Calculated properties

Calculations on atomic nitrogen on the aluminum/cobalt-terminated CoAl(110) surface precovered with iodine at 3.3 atoms/nm² (lateral cell area: 0.91 nm²) with rev-vdW-DF2 yield a d(N_ads–Co_surf), shortest of 1.75 Å and a d(N_ads–Al_surf), shortest of 2.04 Å.